At the AM05 level, the (010) surface of TiVO4 in Cmmm (9.8 Å film) (remark: doubtful: it includes the strain energy of another functional's geometry) shows a surface energy σ of 0.53 J/m².
According to rev-vdW-DF2, the Nb₂AsP(010) surface in Imm2, orthorhombic (slab thickness = 6.9 Å) (remark: doubtful: it includes the strain energy of another functional's geometry) has a surface energy σ of 2.64 J/m².
At the r2SCAN level, the Ir₃Rh(010) surface in C2/m, monoclinic (slab thickness = 6.8 Å) (remark: doubtful: it includes the strain energy of another functional's geometry) shows a surface energy σ of 3.02 J/m².
According to PET-MAD-S 1.6 (machine-learned potential), the ZrTiGe₂Si₂(100) surface in C2, monoclinic (slab thickness = 8.7 Å) has a surface energy σ of 1.40 J/m².
At the r2SCAN level, the VTaC₂(11-20) surface in R-3m, rhombohedral (slab thickness = 6.2 Å) (remark: doubtful: it includes the strain energy of another functional's geometry) shows a surface energy σ of 3.36 J/m².
According to r2SCAN, the AgAl₃(11-20) surface in P-6m2, hexagonal (slab thickness = 10.1 Å) has a surface energy σ of 0.99 J/m².
At the r2SCAN+rVV10 level, the (11-20) surface of TiCrC2 in R-3m (8.8 Å film) (remark: doubtful: it includes the strain energy of another functional's geometry) shows a surface energy σ of 3.23 J/m².
At the PBEsol level, the full-Heusler VMn₂Al(110) surface (slab thickness = 6.1 Å) (remark: doubtful) shows a surface energy σ of 2.77 J/m².
According to PET-OMat-S (machine-learned potential), the (111) surface of vacancy-ordered double perovskite Cs2SnBr6 in Fm-3m (18.7 Å film) has a surface energy σ of 0.03 J/m².
According to PBE+D4, the Bi₃SbS₂Te₄(010) surface in Cm, monoclinic (slab thickness = 8.4 Å) (remark: doubtful: it includes the strain energy of another functional's geometry) has a surface energy σ of 0.59 J/m².
At the PET-OMAD-S (machine-learned potential) level, the AgCuSn(001) surface in I4/mmm, tetragonal (slab thickness = 13.3 Å) shows a surface energy σ of 0.72 J/m².
At the PBEsol level, the (110) surface of NbC in F-43m (8.5 Å film) shows a surface energy σ of 2.20 J/m². Experiment gives NbC (Fm-3m) a mean surface energy of 2.35 J/m².
According to PET-OMat-S (machine-learned potential), the TaRuNiAl(110) surface in P4mm, tetragonal (slab thickness = 4.2 Å) has a surface energy σ of 1.85 J/m².
At the PBE level, the YSc₂Al₂N₅(100) surface in C2/m, monoclinic (slab thickness = 13.8 Å) shows a surface energy σ of 2.63 J/m².
According to WC, the rock-salt lead monotelluride(001) surface (slab thickness = 16.1 Å) (remark: doubtful: it includes the strain energy of another functional's geometry) has a surface energy σ of 0.26 J/m².
According to MACE-MPA-0 (machine-learned potential), the zirconium titanate(110) surface in Pmc2₁, orthorhombic (slab thickness = 10.7 Å) (remark: doubtful) has a surface energy σ of 0.47 J/m².
According to PBE, the hexagonal close-packed yttrium(10-11) surface (slab thickness = 8.2 Å) (remark: doubtful: it includes the strain energy of another functional's geometry) has a surface energy σ of 1.00 J/m².
According to r2SCAN, the (110) surface of NiSi2 in Fm-3m (3.8 Å film) (remark: doubtful: it includes the strain energy of another functional's geometry) has a surface energy σ of 1.37 J/m².
According to SevenNet-0 (machine-learned potential), the BiSi₂NbO₈(100) surface in I-4m2, tetragonal (slab thickness = 6.8 Å) has a surface energy σ of 0.39 J/m².
According to LDA, the (010) surface of ScInN2 in Pmmn (6.9 Å film) (remark: doubtful: it includes the strain energy of another functional's geometry) has a surface energy σ of 1.22 J/m².
At the r2SCAN level, the CsCl-type nickel monoaluminide(110) surface (slab thickness = 10.2 Å) (remark: doubtful: it includes the strain energy of another functional's geometry) shows a surface energy σ of 1.80 J/m².
At the PBEsol level, the SnGe₃Te₄(010) surface in Cm, monoclinic (slab thickness = 10.6 Å) shows a surface energy σ of 0.39 J/m².
At the PBE level, the cobalt monoboride(001) surface in Pnma, orthorhombic (slab thickness = 3.9 Å) shows a surface energy σ of 3.01 J/m².
According to PBEsol, the (0001) surface of Mg2Pt3O8 in R-3m (4.8 Å film) has a surface energy σ of 0.81 J/m².